DFT results

| Crystal | Space group | System | Theory | Remark | Result |
|---|---|---|---|---|---|
| SiH3 adsorbed on the CH3-precovered Si-terminated NiSi2(111) surface (5.2 CH3/nm²) | - | 1.15 nm² cell | RPBE//rev-vdW-DF2 | the same calculation in rev-vdW-DF2 missed its lab check on clean surfaces | formation energy w.r.t. SiH4(g) + H2(g) 0.20 eV; ΔΔE_ads vs. clean surface (positive = weaker binding) 0.49 eV |
| bixbyite In2O3 | Ia-3 | Ge on In's site next to Mg on In's site, charge +1, spin 1/2, on the In site with 6 O at a mean 2.18 Å and the In site with 6 O at a mean 2.19 Å, about C1 symmetry, nucleus: In with 5 O at 2.09 to 2.19 Å, 2.6 Å from the atom with the most spin | PBEsol on HSE06 geometries | a lower, rearranged state exists | ¹¹⁵In nuclear quadrupole coupling constant -127 MHz; net spin within the atom's Voronoi cell 0.000 electrons |
| monoclinic HfO2 | No. 14 | F–Ti complex (F_O–Ti_Hf), on the O site with 3 Hf neighbours at a mean 2.08 Å, net spin 0 μB at charge +1 and 1 μB at charge 0, in a metastable form at charge 0 | HISS | the host also self-traps holes; such values missed their lab check | emission bandwidth at 0 K for hole capture by a center of charge 0 0.59 eV |
| gas-phase oxidative addition of CH4 to Ru(CH2CHCHCH2)(CO)2 to form RuH(CH2CHCHCH2)(CH3)(CO)2 | - | - | ωB97M-V//ωB97X-D3(BJ) | this method missed its lab check on activation energies | 298 K enthalpy of the transition structure for elementary step 2 of 2 on the singlet PES relative to infinitely separated reactants 54.7 kJ/mol |
| first transition state in the aqueous cleavage of the Si-O bond of Si(OH)F2-OH by H3PO4 with H3O⁺ | - | 3 further explicit waters, etchant at 1 mol/L, its parts already together, associative path; at this point: Si-O forms | B3LYP-D4/C-PCM | - | Si–O(leaving group) distance 1.633 angstrom; absolute value of the imaginary frequency 54 1/cm; length of the partially formed Si-O bond 2.633 angstrom; attack angle relative to the bond to the leaving group 76 deg |
| vacuum-separated HfO2 (100) slab containing 6 cation planes and constructed from the non-centrosymmetric orthorhombic structure (space group Pca2_1) | - | polar axis c, 1×2 cell, bare, doped with 1 Ce for Hf per 51 Å² cell, dopants in the middle layers | r2SCAN+rVV10 | not checked against measurements; the k-mesh can miss a band edge | depth of the valence band maximum below the higher of the two surface vacuum levels 7.67 eV; ionisation potential referenced to the lower of the two faces' vacuum levels 7.56 eV; χ (face with higher E_vac) 5.75 eV; EA (lower-vacuum-level face) 5.65 eV; calculated band gap (counting any surface states) 1.9 eV |
| monoclinic Ga2O3 | - | substitutional S impurity at the O site, charge +3, spin 1/2, on the O site with 3 Ga at a mean 1.91 Å, about C1 symmetry | DD-PBE0 on HSE06 geometries | this charge is never the stable one | N↑ − N↓ summed over all Ga atoms 0.01 electrons; N↑ − N↓ summed over all O atoms 0.39 electrons; N↑ − N↓ summed over all S atoms 0.60 electrons |
| rhombohedral LaAlO3 | R-3c | Ca on La's site next to Ca on La's site, in its lowest form at each charge | DD-r2SCAN | rough, as the host's stress is far from linear; the supercell may bias an open shell's anisotropy; not checked against measurements | dE_f/dε_∥ ((001) biaxial strain, tension positive, charge state +1, EF = E_VBM) 60 meV/%; strain derivative of the defect formation energy for uniaxial stress along [100] (tensile strain positive), charge state +1, EF at the VBM, minimum over defect orientations -17 meV/%; max ∂E_form/∂ε for [100] uniaxial stress, tension positive, maximum taken over orientations, charge state q = +1, εF = VBM 56 meV/% |